a stepped Pt(100) surface with a single Hf adatom at a close-packed step was studied in RPBE (remark: the same calculation in r2SCAN+rVV10 missed its lab check on barriers; the adatom is metastable, as it's lower once it enters or rearranges the surface), where its hopping barrier on the upper terrace equals 1.500 eV, its hopping barrier along the step's foot equals 0.809 eV, its barrier for descending the step by a hop, from its upper edge equals 1.782 eV, its Ehrlich-Schwoebel barrier by a hop (descent saddle less terrace saddle) equals 0.574 eV, its barrier for descending the step by exchange, from its upper edge equals 0.381 eV and its Ehrlich-Schwoebel barrier by exchange (descent saddle less terrace saddle) equals -0.827 eV.
Within optB88-vdW//rev-vdW-DF2, the elementary step HI_ad → H_ad + I_ad on the Mo(110) surface in the presence of 12.5 coadsorbed CO per nm² (A = 1.12 nm²) (remark: the same calculation in rev-vdW-DF2 missed its lab check on clean surfaces' barriers; the clean surface was searched harder than the layer; the saddle is mainly another motion than the bond's breaking; it binds differently on the clean surface; the clean surface's value is doubtful) is found to have an energy of the transition state less that on the clean surface, both relative to the gas of 1.57 eV.
Within rev-vdW-DF2, an ordered monolayer of the thiol C2H6S (R-SH → RS* + H*, R = ethyl, H* on a surface anion) on clean AlN(10-10) surface (molecular coverage 2.59 nm⁻², 2 per periodic cell) is found to have a mean number of bonds to the surface of 2 per molecule and a mean bond length from the molecule's S to the surface's Al of 2.47 Å.
CoCl<sub>2</sub>* → CoCl* + Cl* on Co-precovered Al/Co-terminated CoAl(110) (17.6 Co/nm²) (A = 0.91 nm²) was studied in rev-vdW-DF2 (remark: this method missed its lab check on clean surfaces' barriers; the barrier may be too high, as the path starts above the reactants' lowest state), where its energy of the transition state relative to the gas-phase reactant equals -3.60 eV.
Within PW6B95-D3(BJ)//ωB97X-D3(BJ), the gas-phase ligand exchange MoH2Cp2 + Al(N(CH3)2)3 → MoH(N(CH3)2)Cp2 + AlH(N(CH3)2)2 (remark: not checked against measurements; the saddle lies below the separated products) is found to have an activation enthalpy at 298 K (from separated reactants, singlet path) of 82.5 kJ/mol.
ZrO<sub>2</sub> with the monoclinic P21/c structure and dual cation substitution by Sr (6.25%) and Nb (12.5%) (no applied stress, one SQS realization with cell contents Zr<sub>26</sub>Nb<sub>4</sub>Sr<sub>2</sub>O<sub>64</sub>) was studied in HSE06 on r2SCAN+rVV10 geometries (remark: not checked against measurements), where its energy relative to the polar Pca21 phase equals -66.8 meV per formula unit.
Within DFT (r2SCAN), interstitial Ir in HfB2 in P6/mmm (remark: not checked against measurements; may not be converged with the cell's size; it pushes an atom of B off its site) is found to have a solution energy (against bulk Ir) of 8.48 eV.
Within r2SCAN on HSE06 geometries, fluorine substituting for nitrogen paired with fluorine substituting for nitrogen in wurtzite GaN (charge +1, spin 1/2, about C1 symmetry, nucleus: N with 4 Ga at 1.94 to 1.95 Å, 1.95 Å from the atom with the most spin) (remark: this charge is never the stable one; in a test radical the isotropic part was over 25% off the all-electron value) is found to have an isotropic ¹⁴N hyperfine coupling a of 30.1 MHz and an axial ¹⁴N hyperfine coupling b (A∥ = a + 2b) of 3.39 MHz.
An O atom (bonded to 3 Al at 1.79 to 1.85 Å; 2.5 Å from the defect's centre; 1.0 Å into the amorphous Al2O3 from the interface at the N face (000-1) of GaN) at an N vacancy (charge +3; 0.9 Å into the GaN from the interface at the N face (000-1) of GaN) in a stack of Al<sub>2</sub>O<sub>3</sub> layer on the (0001) surface of GaN was studied in r2SCAN ΔSCF on HSE06 geometries (remark: atoms' shifts narrowly missed their lab check; one small model of the interface; the glass has partly ordered), where its core-level O 1s binding-energy shift (relative to the same atom without the defect) equals 1.62 eV.
Within harmonic transition-state theory on optB88-vdW//rev-vdW-DF2, the reaction CH3CH(CH3)OH* → CH3CH(CH3)O* + H* on Ru(0001) precovered with 0.6 cymene per nm² (1.59 nm² cell, cymene: p-cymene) (remark: the same calculation in rev-vdW-DF2 missed its lab check on clean surfaces' barriers; any barrier to entering the layer is left out; may be too fast, as any rise to the separated fragments isn't counted) is found to have a log10 of the reaction probability per collision from the gas (300 °C, if the layer doesn't block it) of -0.4.
The band of the N-Hf stretch of Hf bonded to three Cl and N (mixed with the Ti-N stretch of N bonded to Hf and five Ti; one mode per cell) at the reacting site after the step HfCl4 → HfCl3* + Cl* on bare TiN(100) (simulation cell of 1.2 nm²) was studied in DFT-PBEsol (remark: not checked against measurements; the product may have lower forms), where its infrared intensity (per cell, field normal to the surface) equals 0.5 km/mol.
The reaction PH2* → PH* + H* (decomposition of an adsorbed fragment; the group's H moves to a surface C atom that is bonded to its site) at the two atoms of one dimer (C-PH2 and bare C) on otherwise H-covered diamond(001)-2×1 (1.01 nm² cell) was studied in transition-state theory on RPBE//r2SCAN+rVV10 (remark: r2SCAN+rVV10 missed its lab check on barriers), where its log10 of the rate constant of crossing the barrier in s⁻¹ (700 °C) equals 10.3, its log10 of the rate constant of crossing the barrier in s⁻¹ (900 °C) equals 10.7 and its log10 of the rate constant of crossing the barrier in s⁻¹ (1100 °C) equals 11.1.
the reaction Ta(CH3)* → Ta(CH2)* + H* on N-terminated ε-TaN(10-11) was studied in harmonic transition-state theory on rev-vdW-DF2 (remark: this method missed its lab check on barriers), where its log10 of the forward rate constant in s⁻¹ (200 °C) equals 8.2, its log10 of the forward rate constant in s⁻¹ (300 °C) equals 8.7, its log10 of the forward rate constant in s⁻¹ (400 °C) equals 9.1 and its log10 of the backward rate constant in s⁻¹ (300 °C, per site at unit coverages) equals 4.4.
A lattice Al atom given an initial recoil energy in AlF<sub>3</sub> (α-AlF<sub>3</sub> structure, struck atom bonded to 6 F, 176-atom cell, T = 0 K, recoil about 3° off [11-20] and 38° off the nearest bond vector, passing 0.2 Å from the Al atom 4.8 Å ahead, one 61.6 eV recoil run) was studied in r2SCAN molecular dynamics, where its kinetic energy of the struck atom (at 406.91 fs) equals 0.14 eV and its kinetic energy of the struck atom (at 607.14 fs) equals 0.04 eV.
An In atom (bonded to 6 O at 2.06 to 2.39 Å) in amorphous In-Ga-O with In:Ga = 2:1 (melt-quench model no. 7, without defects) was studied in DFT (r2SCAN) (remark: such values missed their lab check, which had only other elements; a learned potential made the glass; the sign means little, as η is near 1), where its quadrupole coupling C_Q of ¹¹⁵In equals 264 MHz and its field-gradient asymmetry η equals 0.98.
Within DD-PBE0 on HSE06 geometries, a gallium antisite on the arsenic site paired with a gallium antisite on the arsenic site in zinc-blende GaAs in F-43m, #216 (charge +1, spin 1/2, about Cs symmetry, nucleus: Ga with 3 As at 2.45 to 2.54 Å and 1 Ga at 2.56 Å, 5.14 Å from the atom with the most spin) (remark: the ground state is unsure; the isotropic part lacks core polarization) is found to have an isotropic ⁶⁹Ga hyperfine coupling a of -21.3 MHz and an axial ⁶⁹Ga hyperfine coupling b (A∥ = a + 2b) of -1.76 MHz.
A Ga atom (bonded to 4 O; 3.07 Å from the defect) at interstitial H (charge +1; as a hydroxyl; nearest metals Ga at 2.3 Å, Ga at 2.4 Å, Ga at 2.7 Å, Ga at 2.9 Å and Ga at 3.1 Å) in amorphous Ga-Zn-O with Ga:Zn = 5:1 was studied in DFT (r2SCAN) (remark: not checked against measurements; a learned potential made the glass; without the cell's charged background, about 0.2 eV higher per unit of positive charge; with the core hole its sign may differ), where its initial-state Ga 1s binding-energy shift (relative to its element's mean in the defect-free film) equals -0.03 eV and its initial-state Ga 1s binding-energy shift (relative to the same atom without the defect) equals -0.04 eV.
Within hybrid DFT (HSE06), germanium substituting for zirconium paired with yttrium substituting for zirconium in monoclinic ZrO<sub>2</sub> (charge 0, spin 1/2, about C1 symmetry, nucleus: O with 3 Zr at 2.06 to 2.15 Å, 2.76 Å from the atom with the most spin) (remark: a lower, rearranged state exists) is found to have a net p spin on the atom (in its PAW sphere) of 0.014 electrons.
(In, Gd)-codoped w-AlN with In on 8.33% and Gd on 8.33% of cation sites (zero pressure, one Al<sub>40</sub>In<sub>4</sub>Gd<sub>4</sub>N<sub>48</sub> SQS, single-domain state) was studied in r2SCAN+rVV10 (remark: this method missed its lab check), where its piezoelectric constant d33 equals 6.4 pm/V, its piezoelectric constant d31 equals -2.8 pm/V, its piezoelectric constant d15 equals -4.0 pm/V and its piezoelectric constant d33,f of a clamped film (along c) equals 4.50 pm/V.
Tin substituting for indium in ordered In<sub>0.25</sub>Al<sub>0.75</sub>P in P-43m, #215 (ordered alloy) was studied in hybrid DFT (HSE06), where its distance from the Sn atom to its nearest neighbour, P (charge +1) equals 2.51 Å and its displacement of the Sn atom from the lattice site (charge +1) equals 0.01 Å.
The reaction Ge-O + HCl → Ge-Cl + H-O of one molecule with one Ge-O bond in GeO<sub>2</sub> with an amorphous structure (one site picked for a low-lying product, d(Ge–O) = 1.74 Å, ∠Ge–O–Ge = 136°, attacked Ge bound to 4 O, leaving O to 2 Ge) was studied in PBE0-D3(BJ) on r2SCAN+rVV10 geometries (remark: the same calculation in r2SCAN+rVV10 missed its lab check on reaction energies; a learned potential made the glass; the attacked bond doesn't fully break), where its reaction energy (from the free gas and the empty glass, negative if favourable) equals -0.89 eV.
the reaction cyclo[CH<sub>2</sub>CH<sub>2</sub>CH<sub>2</sub>CH<sub>2</sub>CH<sub>2</sub>CH]* → cyclo[CH<sub>2</sub>CH<sub>2</sub>CH<sub>2</sub>CH<sub>2</sub>CHCH]* + H* on Si/Ti-terminated C54-TiSi<sub>2</sub>(131) (axes a < b < c) was studied in harmonic transition-state theory on optB88-vdW//rev-vdW-DF2 (remark: the same calculation in rev-vdW-DF2 missed its lab check on barriers), where its log10 of the forward rate constant in s⁻¹ (200 °C) equals 6.8, its log10 of the forward rate constant in s⁻¹ (300 °C) equals 8.0, its log10 of the forward rate constant in s⁻¹ (400 °C) equals 8.9 and its log10 of the backward rate constant in s⁻¹ (300 °C, per site at unit coverages) equals 10.4.
Boron hopping between interstitial positions in VSi<sub>2</sub> in P6<sub>2</sub>22, #180 (at the highest-energy saddle point for 3D diffusion, B coordinated by 3 Si and 3 V) was studied in DFT (r2SCAN), where its Bader charge of B equals -1.40 e and its Bader volume of B equals 10.3 Å³.
Within optB86b-vdW on r2SCAN geometries, gold substituting for scandium in ScAl in Pm-3m, #221 (remark: not checked against measurements) is found to have a solution energy (against bulk Au and bulk Sc) of 0.33 eV.